Simulation summary

TiMoAs<sub>2</sub> (P-3m1) was studied in r2SCAN, where its magnetization M equals 0.00 μB per atom.

Pd<sub>5</sub>Au<sub>2</sub> (C2/c) was studied in r2SCAN, where its computed bandgap equals 0.00 eV.

Within rev-vdW-DF2, La<sub>4</sub>Ge<sub>2</sub>Cl<sub>3</sub> (P-3m1) is found to have a magnetization M of 0.00 μB per atom.

Within r²SCAN+rVV10, ordered AlSb<sub>0.5</sub>P<sub>0.5</sub> (I-42d) is found to have a K<sub>0</sub> of 73 GPa.